germanium-III was studied in r2SCAN, where its G equals 55 GPa and its elastic modulus equals 127 GPa. When Ge (Fd-3m) is measured, the shear modulus is 54.6 GPa and the Young's modulus is 131.6 GPa (isotropic aggregate from single-crystal elastic constants).
Within r2SCAN, Ta4Co8Ga3Al in I4/mmm is found to have a G of 110 GPa and an elastic modulus of 283 GPa.